| Formula | Space group | System | Method | Result |
|---|---|---|---|---|
| cubic Si | Ia-3 | -0.5% biaxial strain in the (111) plane | modified Tersoff (force field) | ΔE vs. the undeformed cell 0.290 meV per atom; mean in-plane stress (negative in compression) -0.566 GPa |
| CuAu-ordered CuInS2 | P-4m2 | +3% biaxial strain in the (110) plane | PBEsol | ΔE vs. the undeformed cell 7.869 meV per atom; mean in-plane stress (negative in compression) 2.014 GPa |
| hexagonal Cs3AgTe | P63/m | -0.5% uniaxial strain along [0001] | r2SCAN | ΔE vs. the undeformed cell 0.101 meV per atom; longitudinal stress in uniaxial tension (+) or compression (−) -0.132 GPa |
| zinc-blende CdS | - | -0.5% biaxial strain in the (110) plane | WC | ΔE vs. the undeformed cell 0.432 meV per atom; mean in-plane stress (negative in compression) -0.445 GPa |